Calculated properties

Zr3TiO in Pm-3m / DFT-PBEsol (remark: without LO-TO splitting) / ω_max(Γ) 518 cm-1
LuTaS4 in C2/c, +1% uniaxial strain along [001] / hybrid DFT (HSE06) (remark: without LO-TO splitting) / ω_max(Γ) 442 cm-1
Ruddlesden-Popper Ba2ZrO4 in I4/mmm / DFT-PBEsol (remark: without LO-TO splitting) / ω_max(Γ) 531 cm-1
WCo2Al3 in P4/mmm / DFT (LDA) (remark: without LO-TO splitting) / ω_max(Γ) 398 cm-1
ordered MgSe0.2Te0.8 in I-4m2, on the lattice of Mg5STe4 / DFT-PBEsol (remark: without LO-TO splitting) / ω_max(Γ) 295 cm-1
Na2RuO2Cl4 in I4/mmm / DFT (LDA) (remark: without LO-TO splitting) / ω_max(Γ) 904 cm-1
InSbS3 in Pmn21 / r2SCAN+D3(BJ) (remark: without LO-TO splitting) / ω_max(Γ) 349 cm-1
MgCu2Ga in P4/mmm, +2.4% shear strain between [100] and [001] / SevenNet-l3i5 (machine-learned potential) (remark: doubtful: it relaxed to a cell whose proportions differ from the given one's by over 8%; without LO-TO splitting) / ω_max(Γ) 301 cm-1
PbMoSe4 in I41/a / PET-OMat-S (machine-learned potential) (remark: without LO-TO splitting) / ω_max(Γ) 323 cm-1
Sr2Cu in I4/mmm / hybrid DFT (HSE06) (remark: without LO-TO splitting) / ω_max(Γ) 108 cm-1
Sr3SbBr3 in Pm-3m / hybrid DFT (HSE06) (remark: without LO-TO splitting) / ω_max(Γ) 159 cm-1
SnGe7C4 in P3m1, +1% uniaxial strain along [11-20], other dimensions held / DFT-PBEsol (remark: without LO-TO splitting) / ω_max(Γ) 658 cm-1